learned potential, on a structure that it relaxed and DFT didn't predicts that a (110) slab of V₃CaO₆ (Immm) has a MLIP adsorption energy of H (MLIP-relaxed structure, no DFT relaxation) of 0.00 eV.
learned potential, on a structure that it relaxed and DFT didn't gives a (111) slab of Zn₂Ir₂La (P4/mmm) a MLIP adsorption energy of H (MLIP-relaxed structure, no DFT relaxation) of -0.81 eV.
learned potential, on a structure that it relaxed and DFT didn't predicts that a (110) slab of B2 CoHf (slab: large) has a MLIP adsorption energy of H (MLIP-relaxed structure, no DFT relaxation) of -0.86 eV, a MLIP adsorption energy of CH₃ at the MLIP-relaxed geometry, without DFT relaxation of -0.12 eV and a MLIP adsorption energy of H relative to that of CH₃ (MLIP-relaxed structure, no DFT relaxation) of -0.74 eV.
learned potential, on a structure that it relaxed and DFT didn't predicts that the (14-50) surface of La3Pd4 (R-3) (slab: large) has a MLIP adsorption energy of H (MLIP-relaxed structure, no DFT relaxation) of -0.484 eV.
learned potential, on a structure that it relaxed and DFT didn't gives a (001) slab of Pd₄Ca₃Si₄ (Immm) a MLIP adsorption energy of H (MLIP-relaxed structure, no DFT relaxation) of -0.13 eV, a MLIP adsorption energy of CO at the MLIP-relaxed geometry, without DFT relaxation of -1.05 eV and a MLIP adsorption energy of H relative to that of CO (MLIP-relaxed structure, no DFT relaxation) of 0.92 eV.
learned potential, on a structure that it relaxed and DFT didn't gives a (0001) slab of ZnBaLi₂ (R3m) (slab: large) a MLIP adsorption energy of H (MLIP-relaxed structure, no DFT relaxation) of -0.553 eV, a MLIP adsorption energy of CO at the MLIP-relaxed geometry, without DFT relaxation of -0.91 eV and a MLIP adsorption energy of H relative to that of CO (MLIP-relaxed structure, no DFT relaxation) of 0.35 eV.
learned potential, on a structure that it relaxed and DFT didn't predicts that a (010) slab of AlIr₃Y₃ (Cmcm) has a MLIP adsorption energy of H (MLIP-relaxed structure, no DFT relaxation) of -0.91 eV.
learned potential, on a structure that it relaxed and DFT didn't predicts that a (310) slab of Zr₆P₂O (C2/m) (slab: large) has a MLIP adsorption energy of H (MLIP-relaxed structure, no DFT relaxation) of -1.35 eV, a MLIP adsorption energy of OH at the MLIP-relaxed geometry, without DFT relaxation of -2.476 eV and a MLIP adsorption energy of H relative to that of OH (MLIP-relaxed structure, no DFT relaxation) of 1.12 eV.
learned potential, on a structure that it relaxed and DFT didn't gives a (001) slab of Ni₄Ca₃Si₄N₃ (I4/mmm) (slab: large) a MLIP adsorption energy of H (MLIP-relaxed structure, no DFT relaxation) of 0.03 eV.
learned potential, on a structure that it relaxed and DFT didn't predicts that a (0001) slab of Ni₄BiO₈ (R3̄m) (slab: large) has a MLIP adsorption energy of H (MLIP-relaxed structure, no DFT relaxation) of -1.56 eV, a MLIP adsorption energy of O (MLIP-relaxed structure, no DFT relaxation) of 3.21 eV and a hydrogen adsorption energy minus oxygen adsorption energy from a machine-learning force field (MLFF), on an MLFF-optimised structure not optimised by DFT of -4.77 eV.
learned potential, on a structure that it relaxed and DFT didn't predicts that a (110) slab of tetragonal triiron boride (I4̄) (slab: large) has a MLIP adsorption energy of H (MLIP-relaxed structure, no DFT relaxation) of -0.47 eV, a MLIP adsorption energy of S (MLIP-relaxed structure, no DFT relaxation) of -2.00 eV and a hydrogen adsorption energy minus sulfur adsorption energy from a machine-learning force field (MLFF), on an MLFF-optimised structure not optimised by DFT of 1.53 eV.
learned potential, on a structure that it relaxed and DFT didn't gives the (011) surface of Ni3B (Pnma) a MLIP adsorption energy of H (MLIP-relaxed structure, no DFT relaxation) of -0.63 eV.
learned potential, on a structure that it relaxed and DFT didn't predicts that a (001) slab of Cu₄Ti₃ (I4/mmm) (slab: large) has a MLIP adsorption energy of H (MLIP-relaxed structure, no DFT relaxation) of -0.65 eV.
learned potential, on a structure that it relaxed and DFT didn't gives a (010) slab of Pd₂LaTe₂ (Pnma) a MLIP adsorption energy of H (MLIP-relaxed structure, no DFT relaxation) of 0.10 eV.
learned potential, on a structure that it relaxed and DFT didn't gives the (221) surface of Fe3Ir5 (Cmmm) (slab: large) a MLIP adsorption energy of H (MLIP-relaxed structure, no DFT relaxation) of -0.60 eV, a MLIP adsorption energy of CO at the MLIP-relaxed geometry, without DFT relaxation of -2.026 eV and a MLIP adsorption energy of H relative to that of CO (MLIP-relaxed structure, no DFT relaxation) of 1.43 eV.
learned potential, on a structure that it relaxed and DFT didn't predicts that a (301̄) slab of Ta₃HfN₆ (P2₁/m) (slab: large) has a MLIP adsorption energy of H (MLIP-relaxed structure, no DFT relaxation) of -0.736 eV.
learned potential, on a structure that it relaxed and DFT didn't predicts that a (0001) slab of Ta₆CN₂ (P3̄1m) has a MLIP adsorption energy of H (MLIP-relaxed structure, no DFT relaxation) of -1.22 eV.
learned potential, on a structure that it relaxed and DFT didn't predicts that a (012) slab of MnMo₃B₄ (Pm) (slab: large) has a MLIP adsorption energy of H (MLIP-relaxed structure, no DFT relaxation) of -0.612 eV.
learned potential, on a structure that it relaxed and DFT didn't predicts that a (312) slab of Ni₇Fe₅ (C2/m) (slab: large) has a MLIP adsorption energy of H (MLIP-relaxed structure, no DFT relaxation) of -0.57 eV, a MLIP adsorption energy of S (MLIP-relaxed structure, no DFT relaxation) of -2.11 eV and a hydrogen adsorption energy minus sulfur adsorption energy from a machine-learning force field (MLFF), on an MLFF-optimised structure not optimised by DFT of 1.53 eV.
learned potential, on a structure that it relaxed and DFT didn't gives a (131) slab of Ni₅Mn (Cmmm) (slab: large) a MLIP adsorption energy of H (MLIP-relaxed structure, no DFT relaxation) of -0.61 eV, a MLIP adsorption energy of N (MLIP-relaxed structure, no DFT relaxation) of -0.07 eV and a hydrogen adsorption energy minus nitrogen adsorption energy from a machine-learning force field (MLFF), on an MLFF-optimised structure not optimised by DFT of -0.544 eV.